First-principles data

DFT (PBEsol) gives a (100)-oriented tetragonal LaOBr surface in P4/nmm, no. 129 (12.3 Å film) a surface energy of 0.7 J/m².